Relaxed structures from a DFT study of the reaction O-H* + O-Zr(NEt2)3* → (O)2Zr(NEt2)2* + HNEt2 (later ligand exchange; following O-H* + Zr(NEt2)4 → O-Zr(NEt2)3* + HNEt2; the grafted Zr is bonded to two O of the surface) on hydroxylated monoclinic ZrO2(-111), with 4.5 bridging OH per nm²

They can include metastable forms, forms that only their symmetry keeps from distorting, and reference structures, such as a clean host or a free molecule. Many lattices were held, and may come from another functional. Learned potentials proposed many of the starting structures, and made any amorphous part.

A slab (8 C, 30 H, 2 N, 78 O and 37 Zr atoms), relaxed in r2SCAN+rVV10 with the first 45 atoms held:
155
Lattice="11.9703 0 0 -4.9808 11.1149 0 0 0 30" pbc="T T F"
H 0.136 2.003 6.001
H 6.455 5.707 6.001
H 0.808 9.414 6
H 7.439 2.711 6.131
H 1.79 6.416 6.131
H -3.862 10.115 6.135
O -0.314 2.757 6.399
O 6.005 6.461 6.4
O 0.357 10.167 6.4
O 7.946 3.331 6.665
O 2.297 7.037 6.664
O -3.355 10.739 6.665
O 10.665 0.424 7.316
O 5.014 4.129 7.315
O -0.636 7.834 7.316
O 4.149 0.677 7.63
O 8.146 0.699 7.563
Zr 9.684 2.355 7.648
O -1.501 4.382 7.631
O 2.496 4.404 7.561
Zr 4.033 6.059 7.648
O -3.155 8.109 7.562
O 4.819 8.087 7.63
Zr -1.617 9.764 7.648
Zr 3.741 2.632 8.046
Zr -1.91 6.337 8.046
Zr 4.411 10.042 8.046
Zr 6.226 0.108 8.101
Zr 0.575 3.813 8.1
Zr 6.894 7.518 8.101
O 1.751 2.014 8.175
O 8.07 5.719 8.178
O 2.42 9.424 8.178
Zr 0.501 0.4 8.405
Zr 6.821 4.106 8.405
Zr 1.17 7.811 8.405
O 5.89 2.14 8.743
O 0.24 5.845 8.743
O 6.559 9.55 8.743
O -0.659 2.231 9.026
O 5.661 5.936 9.027
O 0.01 9.641 9.027
O 8.57 3.07 9.241
O 2.919 6.775 9.241
O -2.731 10.48 9.241
O 3.793 3.002 9.992
O -1.847 6.724 9.987
O 4.461 10.426 9.982
O 6.674 0.203 10.307
O 1.037 3.879 10.328
O 7.352 7.599 10.311
O 0.254 0.319 10.546
O 6.564 4.022 10.546
O 0.906 7.721 10.545
Zr 5.556 2.03 10.843
Zr -0.082 5.726 10.84
Zr 6.225 9.446 10.841
O 4.236 0.462 11.041
O -1.397 4.164 11.019
O 4.918 7.881 11.036
Zr -0.286 2.324 11.181
Zr 6.033 6.042 11.169
Zr 0.409 9.743 11.156
Zr 8.62 3.558 11.258
Zr 2.961 7.283 11.277
Zr -2.674 10.941 11.296
O 9.731 1.74 11.407
O 4.079 5.431 11.413
O -1.543 9.129 11.463
Zr 8.413 0.158 11.582
Zr 2.775 3.862 11.589
Zr -2.877 7.566 11.574
O 1.794 1.829 11.939
O 8.106 5.591 11.892
O 2.445 9.298 11.876
O 7.297 2.003 12.113
O 1.648 5.698 12.104
O -4.011 9.395 12.089
O 4.556 2.908 12.44
O -1.118 6.559 12.434
O 5.225 10.379 12.411
O -0.232 2.778 13.215
O 6.075 6.459 13.19
O 0.466 10.313 13.155
O 8.992 3.665 13.4
O 3.339 7.354 13.4
O -2.364 10.975 13.584
O 8.107 0.073 13.688
O 2.44 3.762 13.689
O -3.141 7.486 13.697
Zr 7.823 5.506 14.028
Zr 1.527 1.744 14.068
Zr 2.127 9.257 14.139
O 0.907 7.569 14.207
Zr 7.813 2.115 14.325
O 6.603 3.917 14.326
Zr 2.119 5.8 14.304
Zr 4.591 3.309 14.372
Zr -1.026 6.908 14.368
Zr -3.678 9.426 14.37
Zr 5.214 10.667 14.367
O 0.257 0.148 14.5
O 6.348 8.84 14.49
O 9.836 1.54 14.809
O 5.865 1.577 14.844
Zr -1.35 3.529 14.804
O 0.178 5.196 14.821
O 4.168 5.232 14.841
Zr 4.933 7.268 14.766
Zr -0.418 11.088 14.808
O 3.337 1.795 15.098
O -2.325 5.46 15.109
O -1.445 8.942 15.082
O 3.979 9.199 15.166
O 1.062 9.987 15.651
O 0.411 2.605 15.78
O 6.75 6.413 15.754
O 2.946 6.871 16.03
O 8.664 3.153 16.057
H 7.247 7.141 16.164
H 0.929 3.24 16.287
H 8.201 3.922 16.413
H 2.512 7.646 16.408
O -3.67 9.074 16.464
H 1.848 0.626 17.021
H -0.545 4.854 17.004
Zr -1.854 9.017 17.028
H 3.297 2.676 17.274
N -1.174 11.014 17.344
H 9.225 6.008 17.715
H 0.85 10.718 17.708
C 2.619 0.684 17.795
H 0.899 6.639 17.788
N -1.116 7.282 17.878
H 5.301 1.238 18.025
H -1.66 3.9 18.026
C -1.008 4.776 17.993
H 0.668 8.361 17.973
C 5.013 0.183 18.142
C 2.862 2.152 18.125
C -1.801 6.049 18.27
C 0.28 7.383 18.311
H 1.899 2.615 18.364
H 2.175 0.22 18.696
H -0.199 4.623 18.713
H 3.513 2.289 18.991
H -2.063 6.083 19.339
C -0.123 10.97 19.623
C 0.501 7.246 19.815
H -0.444 9.931 19.759
H 4.123 0.493 20.122
H 1.549 7.441 20.059
H 0.831 11.089 20.144
H 0.261 6.239 20.163
H -0.119 7.947 20.379
